Within DFT (r2SCAN), a Cd interstitial in Si (silicon) (net spin moment: 0 μB for charge +2, 1 μB for charge +1) (remark: one charge is never the lowest (negative U); such barriers missed their lab check, and real ones can be far lower) is found to have a classical capture barrier from the configuration-coordinate curves (hole capture at charge +1) of 1.36 eV and a Marcus capture barrier (hole capture at charge +1) of 1.94 eV. gaseous SiEt(OMe)2⁺ (singlet, cation of: ethyldimethoxosilicon) was studied in ωB97X-D3(BJ), where its Si-C distance (center to ligand) equals 1.823 Å, its Si-O distance (center to ligand) equals 1.565 Å, its smallest C-Si-O angle equals 118 degrees, its largest C-Si-O angle equals 119 degrees and its O-Si-O angle equals 123 degrees. Vacancies created by randomly removing Si atoms in Mo3Si (trimolybdenum silicide) (Pm-3n, cubic) (c = 6.2/100 per lattice site, or 25% relative to Si sites only) was studied in r²SCAN on PBEsol geometries, where its density of states at the Fermi level equals 0.41 states/(eV atom). Within HSE06 on r²SCAN geometries, an O atom (bonded to 2 In and 1 Ga; 3.24 Å from the defect) at an O vacancy holding one H (charge -1; as H on metal; the missing O was bonded to 1 Ga and 2 Zn; nearest metals Zn at 1.3 Å, Zn at 1.6 Å, Ga at 1.7 Å, In at 3.1 Å and Zn at 3.5 Å) in a-InGaZnO4 at a low density of 5.24 g/cm³ (remark: such values missed their lab check; a learned potential made the glass; metals trap two of the electrons, and in HSE06 such forms are almost never as stable as charge +1) is found to have a quadrupole coupling C_Q of ¹⁷O of 5.03 MHz. C on Si's site near the interface of nitrided SiO2 on 4H-SiC(11-20) (0.9 Å into the 4H-SiC from interface 2, at a site bonded to 1 C + 2 N + 1 O) was studied in hybrid DFT (HSE06) (remark: one site in one model), where its net spin moment (charge state -1) equals 1 μB, its length of the C atom's shortest bond, to O (charge state -1) equals 1.385 Å, its intrinsic atomic orbital (IAO) charge of the C atom (charge state -1) equals 0.26 e and its largest Hirshfeld spin of one atom, on C (charge state -1) equals 0.51 μB. A surface W atom (bonded to 10 W, and to 2 F of the adsorbate; 0.1 Å above the adsorbate-free surface's top heavy atom) beside reacted ClF3 (split into Cl (on W) and 3 × F (on W)) on clean W(110) (surface concentration Γ = 0.88 nm⁻²) was studied in r²SCAN on r²SCAN+rVV10 geometries (remark: other products may be lower), where its Bader charge of W (ground state) equals 0.31 e and its Bader charge of W (with the core hole, counting its charge) equals -0.20 e. Within transition-state theory on rev-vdW-DF2//r²SCAN+rVV10, the reaction Ru(C6H6)(chd) → C12H13Ru* + H* (by C-H scission; Ru(C6H6)(chd) = (benzene)(1,3-cyclohexadiene)ruthenium) at a full inhibitor layer of acetylacetone (enol) (bound by Hacac → C5H7O2* + ½ H2; 2.5 per nm²), less one molecule per cell, on clean Ru(0001) (A = 1.57 nm², P = 10 Pa) (remark: not checked against measurements; a spectator ligand has slipped on or left its metal; its electronic state is in doubt; with estimated vibrations) is found to have a log10 of the reverse rate constant in s⁻¹ (250 °C) of 7.9. pseudomorphic Re on Mo(100) was studied in RPBE (remark: the same calculation in r2SCAN+rVV10 missed its lab check on wetting), where its energy per atom to add monolayer 1 from the unstrained bulk metal (negative if it wets) equals 0.10 eV, its energy per atom to add monolayer 2 from the unstrained bulk metal equals 0.22 eV, its energy per atom to add monolayer 3 from the unstrained bulk metal equals 0.30 eV, its change in surface energy from the first monolayer, against the bulk metal equals 0.16 J/m², its binding energy per atom of the first monolayer against free atoms (positive if bound) equals 6.95 eV and its energy per atom to bury the first monolayer under the substrate's top layer equals -0.11 eV. Within PBEsol on r²SCAN+rVV10 geometries, an unsupported ultrathin film of rutile-phase TiO2 (P42/mnm) consisting of 2 cation planes parallel to (101) (bare surfaces) (remark: not checked against measurements) is found to have a surface energy (mean of both faces) of 0.99 J/m2 and a magnitude of the difference between its faces' vacuum levels of 0.00 eV. atomic S adsorbed on α-quartz SiO2(0001) with 9.7 geminal silanols per nm² (coverage 0.70 per nm², reacted: SOH (with OH from the surface, on Si)) was studied in rev-vdW-DF2//r²SCAN+rVV10 (remark: the same calculation in r2SCAN+rVV10 missed its lab check; other products may be lower), where its reactive adsorption energy from the gas (negative if exothermic) equals -1.28 eV. O2-substituted 1T-SnSe2 single layer, O2 on the Se sublattice, free-standing was studied in rev-vdW-DF2 (remark: the same atoms are lower as another defect; such values missed their lab check), where its transition level above valence band (+2/0) equals -0.21 eV, its transition level below conduction band (+2/0) equals 0.92 eV and its transition level relative to the vacuum level (+2/0) equals -6.38 eV. Within hybrid DFT (HSE06), Sn on Ga's site with added H near the interface of amorphous SiO2 on amorphous InGaZnO4 (model 2) (2.5 Å into the amorphous InGaZnO4 from interface 1) (remark: one site in one model; includes a wider rearrangement of the stack; not checked against measurements) is found to have a binding energy (positive if bound) relative to interstitial H 5.0 Å into the amorphous InGaZnO4 (Fermi level at the VBM of amorphous InGaZnO4) of -0.26 eV, a binding energy (positive if bound) relative to interstitial H 5.0 Å into the amorphous InGaZnO4 (Fermi level at mid-gap of amorphous InGaZnO4) of -0.26 eV and a binding energy (positive if bound) relative to interstitial H 5.0 Å into the amorphous InGaZnO4 (Fermi level at the CBM of amorphous InGaZnO4) of -0.26 eV. Within DFT (r2SCAN), a Zn atom (bonded to 4 O at 1.92 to 2.05 Å) in non-crystalline In–Ga–Zn oxide with [In]:[Ga]:[Zn] = 1:1:2 (non-defective cell, melt-quench realization 5) (remark: such values missed their lab check; a learned potential made the glass) is found to have a quadrupole coupling C_Q of ⁶⁷Zn of -20.2 MHz and a field-gradient asymmetry η of 0.72. Within r²SCAN+rVV10, pseudomorphic Mg on clean TiC(100) (1 atomic layer) is found to have a work function of 3.75 eV, a shortest distance from the first layer to substrate C of 2.20 Å and a magnitude of the top layer's Hirshfeld spin moment per atom of 0.00 μB. An Y-on-Hf substitution in HfZrO4 (HZO) (Pc, monoclinic) (polar orthorhombic phase, Hf and Zr in alternate (001) planes, charge -1, atom: Hf with 7 O at 2.00 to 2.27 Å, 3.8 Å from the defect) was studied in PBEsol ΔSCF on r²SCAN geometries (remark: such values missed their lab check, which had only other elements; the frozen core may make Hf's shifts 10 to 20% too large), where its core-level Hf 4f binding-energy shift (relative to the perfect crystal) equals -0.21 eV. Within r²SCAN+rVV10//rev-vdW-DF2, the reaction Ir(Cp)* → Ir(cyclo[CCHCHCHCH])* + H* on Ir(111) (remark: the same calculation in rev-vdW-DF2 missed its lab check) is found to have an activation barrier from the adsorbed reactant of 1.45 eV. a t-HfO2 (101) slab in vacuum (P42/nmc, 5 cation layers) (orientation referred to a 3.6 Å × 3.6 Å × 5.2 Å cell, in-plane strain εxx = εyy = +1.5%, uncovered faces) was studied in LDA on r²SCAN+rVV10 geometries (remark: not checked against measurements), where its energy of the equally strained crystal that it was cut from relative to the bulk monoclinic (P21/c) phase without strain equals 137.5 meV per cation. the gas-phase dissociative electron attachment e⁻ + CHI → CH⁻ + I was studied in r²SCAN-D4//ωB97X-D3(BJ) (remark: not checked against measurements; a ground state's spin is unsure), where its thermochemical threshold energy at 0 K equals 1.31 eV. BN (boron nitride) (F-43m, cubic) was studied in r²SCAN + Boltzmann transport (3- and 4-phonon scattering) (remark: only informally compared with measurements), where its lattice thermal conductivity at 300 K (isotopically pure) equals 1830 W/(m K). Within rev-vdW-DF2, the cyclo[C(CHCH2)CHCHCHCHCH] surface species on molybdenum (110) (remark: this method missed its lab check) is found to have an adsorption energy (negative if bound) of -4.04 eV and a formation energy (against CH4(g) and H2(g)) of 4.87 eV. A freestanding 0.23-nm-thick (110)-oriented thin film of WSi2 (tungsten disilicide) (I4/mmm, tetragonal) (1 monolayer, 300 K, transport along [1-10]) was studied in RPBE on rescaled r²SCAN geometries (remark: not checked against measurements), where its ballistic conductance per width (Fermi level shifted by -0.2 eV) equals 4.69 G₀/nm, its ballistic conductance per width (Fermi level shifted by -0.1 eV) equals 4.90 G₀/nm, its ballistic conductance per width (Fermi level shifted by +0.1 eV) equals 4.77 G₀/nm and its ballistic conductance per width (Fermi level shifted by +0.2 eV) equals 4.60 G₀/nm. The reaction MoO2Cl2 → MoO2Cl* + Cl* on amorphous MoO3 with 4.1 OH per nm² (a model of molybdenum's native oxide) (1.46 nm² cell, gas at 10 Pa) was studied in transition-state theory on HSE06-D3(BJ)//r²SCAN+rVV10 (remark: r2SCAN+rVV10 missed its lab check on sticking probabilities; a lower path may exist; from a constrained structure, not a true saddle; one patch of a glass that a learned potential made; with estimated vibrations), where its log10 of the rate constant of the reaction from the adsorbed state in s⁻¹ (250 °C) equals 7.9. the aqueous conversion of [TiO(C3H2O4)(OH)2]²⁻ (distorted square pyramidal, singlet, ligand bound by 2 carboxyl O) to [TiO(C3H2O4)(OH)2(H2O)]²⁻ (octahedral, singlet, ligand bound by 2 carboxyl O) (balanced by liquid water; ligand, in any protonation state: malonate) was studied in r²SCAN-D4/SMD//B3LYP-D4 with no outer waters (remark: not checked against measurements), where its standard Gibbs energy change at 25 °C equals 14.4 kJ/mol. the fourth transition state in the aqueous cleavage of the Si-N bond of Si(NH2)3-N(SiH3)2 (a cluster model of silicon nitride) by water (helped by H2PO4⁻) (3 further explicit waters, etchant at 1 mol/L, associative path; at this point: Si-N breaks) was studied in ωB97M-V/SMD//B3LYP-D4, where its Si-N Wiberg bond order (bond to the leaving group) equals 0.22, its intrinsic atomic orbital charge on the central Si equals 1.74 e and its intrinsic atomic orbital charge on the leaving N equals -1.13 e. Within ωB97M-V//ωB97X-D3(BJ), the fragmentation of gaseous ZrCl3(NH2)⁺ to ZrCl2(NH2)⁺ and a neutral Cl atom (remark: not checked against measurements) is found to have a dissociation energy at 0 K of 2.32 eV. Within DFT (LDA), a 6-layer stack of H-MoTe2 in AbA BcB AbA BcB AbA BcB stacking (stacking order: bottom → top, anions: uppercase) (remark: not checked against measurements) is found to have a valence band maximum relative to the vacuum above of -5.031 eV and a conduction band minimum relative to the vacuum above of -4.268 eV. the gas-phase electron-impact dissociative ionization e + Y(SiH3)3 → Y(SiH3)2⁺ + SiH3 + 2e was studied in B2GP-PLYP-D3(BJ)//ωB97X-D3(BJ) (remark: not checked against measurements; a ground state's spin is unsure), where its thermochemical threshold energy at 0 K equals 8.53 eV. Within RPBE, B (interstitial) at the MoSi2(110)∥SiC(111) coincidence interface (tetragonal MoSi2, Si-terminated 3C-SiC) (interfacial solute density of one atom per 0.71 nm², 4:9 surface cells in coincidence at 0.1°, SiC side strained by -2% and -2.3%) (remark: not checked against measurements; an idealized interface, with no sites tried inside the SiC) is found to have a segregation energy from an interstitial site in bulk MoSi2 (negative if bound) (most stable site) of -1.69 eV. Within transition-state theory on HSE06-D3(BJ)//r²SCAN+rVV10, the reaction O-H* + RuCpEt(CO)2 → O-RuEt(CO)2* + CpH (RuCpEt(CO)2 = dicarbonyl(cyclopentadienyl)(ethyl)ruthenium) on β-Si3N4(0001) with mixed OH/NH termination (6.0 and 6.0 groups per nm², respectively) (A = 1.50 nm², P = 10 Pa) (remark: r2SCAN+rVV10 missed its lab check on sticking probabilities; the slab has a lower form; with estimated vibrations) is found to have a log10 of the rate constant of the reaction from the adsorbed state in s⁻¹ (250 °C) of -2.7. interstitial H2 in amorphous In-Zn-O (In:Zn = 2:1) (EF = EC, H2 gas reference) was studied in HSE06 (relaxed in HSE06) (remark: a learned potential made the glass; not checked against measurements), where its standard deviation over sites beside voids of the formation energy (charge 0, where H2 splits as it settles) equals 0.28 eV and its standard deviation over sites beside voids of the formation energy (charge 0, where H2 stays whole) equals 0.05 eV. the product adduct of the vapor-phase abstraction step RuOF4 + SiH3 → RuOF3 + SiH3F (spin multiplicity 2) was studied in PW6B95-D3(BJ)//ωB97X-D3(BJ) (remark: not checked against measurements), where its enthalpy at 298 K relative to the separated reactants equals -391.8 kJ/mol. Ir on Al's site in zinc-blende AlAs (F-43m) was studied in DD-RSH-CAM (remark: a charge may not be stable), where its highest stable charge equals 2 e and its lowest stable charge equals -2 e.